{"compound": "GaAlNAs", "space_group": "P3m1", "system": "neutral As-on-Ga antisite defect (As_Ga), 36 atoms per supercell, pure elements as reference", "method": "r2SCAN+D3(BJ)", "remark": "doubtful: it includes the strain energy of another functional's geometry", "formation energy [eV]": 1.89}
{"compound": "AuCuIn4", "space_group": "I422", "method": "vdW-DF-cx", "remark": "doubtful: it includes the strain energy of another functional's geometry", "formation energy [eV per atom]": -0.06}
{"compound": "Mg2Si", "space_group": "Fm-3m", "system": "(110) surface, 6.7 Å film", "method": "WC", "remark": "doubtful: it includes the strain energy of another functional's geometry", "surface energy [J/m²]": 0.97}
{"compound": "InAlPSb", "space_group": "P3m1", "system": "neutral P-on-Al antisite defect (P_Al), 36-atom supercell", "method": "PBE", "remark": "doubtful", "net spin moment of the cell [μB]": 0.202, "largest spin moment on one atom [μB]": 0.028}
{"compound": "Ag₅SnPbO₆", "space_group": "P312", "system": "neutral native Pb interstitial (Pbᵢ), 26-atom supercell", "method": "PBE", "density of states within about 0.4 eV of the Fermi level [states/eV per atom]": 0.134}
{"compound": "InS", "space_group": "C2/m", "system": "sheet, 5 layers", "method": "PET-OMat-S+D3(BJ) (machine-learned potential)", "cleavage energy [J/m²]": 0.62}
{"compound": "Zn₂SnSiO₆", "space_group": "R3̄", "method": "MACE-MPA-0 (machine-learned potential)", "shear modulus (Hill average) [GPa]": 33.85, "Young's modulus (Hill average) [GPa]": 94.78, "elastic constant C11 [GPa]": 285.6, "elastic constant C12 [GPa]": 148.7, "elastic constant C13 [GPa]": 86.24, "elastic constant C33 [GPa]": 234.2}
{"compound": "FeCo₆", "space_group": "R3̄m", "method": "PBEsol", "net magnetic moment [μB per atom]": 1.71}
{"compound": "SnSSe", "space_group": "P3m1", "system": "sheet, 2 layers", "method": "LDA", "ionization potential [eV]": 6.13}
{"compound": "W3MoO12", "space_group": "P4", "system": "As substituting for O (site 6 of 6), 1 in 24", "method": "PBE", "remark": "doubtful: the moment doesn't fit the electron count, so bands are partly filled on this k-mesh", "net spin moment of the cell [μB]": 1.649, "largest spin moment on one atom [μB]": 0.573}
{"compound": "(001) Cu₂Ni₃Sn₂ surface", "space_group": "C2/m", "system": "9.7 Å slab", "method": "LDA", "work function [eV]": 4.29}
{"compound": "K3P", "space_group": "P63/mmc", "system": "(0001) surface, 15.2 Å film", "method": "PBE+D3", "calculated band gap [eV]": 0.25}